Task: estimate the LDA result for Ba/Nb co-doped tetragonal Hf0.5Zr0.5O2 (P42/nmc) with 6.25% Ba and 12.5% Nb on the cation sites (stress-free, one quasi-random Hf13Zr13Nb4Ba2O64 cell) (remark: the same calculation in r2SCAN+rVV10 missed its lab check; the tetragonal cell is distorted, and is tetragonal only on average; the cell is held, and may deform if free).
Answer: one third of the trace of the static dielectric tensor at fixed strain 32.3, lowest principal static κ at fixed strain 20.2, intermediate principal value of the clamped static dielectric tensor 34.7 and highest principal static k value at fixed strain 42.1

Task: estimate the HSE06 ΔSCF result for an O atom (bonded to 1 N at 1.33 Å and 2 Zn at 2.01 to 2.07 Å; bonded to the added N; 1.9 Å into the amorphous InGaZn4O7 from the interface) at an O vacancy with added N (charge +4; spin moment 1 μB; 1.7 Å into the amorphous InGaZn4O7 from the interface) in a stack of amorphous Al2O3/amorphous InGaZn4O7 heterostructure (remark: atoms' shifts narrowly missed their lab check; one small model of the interface; the mean of any spin-split line; includes a wider rearrangement of the stack; atoms move off their sites).
Answer: ΔE_B(O 1s) relative to the same atom in the defect-free system 3.37 eV

Task: estimate the PBEsol on r²SCAN geometries result for an extra Rh atom in amorphous Ta2O5 (charge +3, Fermi level at mid-gap, mean over cells' lowest sites) (remark: not checked against measurements; a learned potential made the glass).
Answer: solution energy relative to bulk Rh 1.64 eV and dissolution energy with respect to a free Rh atom -5.03 eV

Task: estimate the r²SCAN result for an O atom (bonded to 1 In and 2 Ga; 3.58 Å from the defect) at an O vacancy holding two H (charge +2; as one H on metal and a hydroxyl; the missing O was bonded to 3 In and 1 Ga; nearest metals In at 2.0 Å, In at 2.2 Å, Ga at 2.4 Å, In at 2.8 Å and In at 3.8 Å) in amorphous In-Ga oxide (In:Ga = 1:1) (remark: not checked against measurements; a learned potential made the glass; without the cell's charged background, about 0.2 eV higher per unit of positive charge; with the core hole its sign may differ).
Answer: initial-state O 1s binding energy relative to the average for oxygen in the defect-free film 0.13 eV and change in the atom's initial-state O 1s binding energy on introducing the defect 0.38 eV